We ran DFT (r2SCAN) on a (0001)-oriented surface of hexagonal BiGa3 (P6_3/mmc) (thickness t = 9.2 Å) and found that its workfunction is 4.23 eV.

We ran mBEEF on a (110)-oriented surface of orthorhombic Cu2O3 (Fdd2) (thickness t = 7.5 Å) and found that its workfunction is 5.69 eV.

We ran HSE12 on a (110)-oriented surface of tetragonal FeTi2 (I4/mmm) (thickness t = 6.3 Å) and found that its workfunction is 4.20 eV.

When a (110)-oriented surface of cubic AuPd2Zn (Fm-3m) (thickness t = 6.6 Å) is calculated with WC, the workfunction is 5.00 eV.

When a (101)-oriented surface of tetragonal AuNb8 (I4/mmm) (thickness t = 12.7 Å) is calculated with MS1, the workfunction is 3.57 eV.

We ran DFT (r2SCAN) on a (110)-oriented surface of cubic CoGaGe (F-43m) (thickness t = 9.8 Å) and found that its workfunction is 4.72 eV.

We ran WC on a (100)-oriented surface of tetragonal CuIn3La (I4mm) (thickness t = 4.5 Å) and found that its workfunction is 3.83 eV.

We ran HSE12s on a (110)-oriented surface of monoclinic Au2La8Pt (C2/m) (thickness t = 15.0 Å) and found that its workfunction is 2.75 eV.